Ba₃(AsO₄)₂ (R3̄m) | phonons at Γ and the response to a field (r2SCAN) | static dielectric constant used in AMSET: 18.5 | effective polar phonon energy: 34 meV
Cu2MgSiSe2S2 (C2) | phonons at Γ and the response to a field (r2SCAN) | static dielectric constant used in AMSET: 8.8 | effective polar phonon energy: 39 meV
Cu₂ZnSiS₄ (Pmn2₁) | phonons at Γ and the response to a field (r2SCAN) | static dielectric constant used in AMSET: 8.8 | effective polar phonon energy: 38 meV
CoSbS (P2₁3) | phonons at Γ and the response to a field (r2SCAN+rVV10) | static dielectric constant used in AMSET: 26.7 | effective polar phonon energy: 32 meV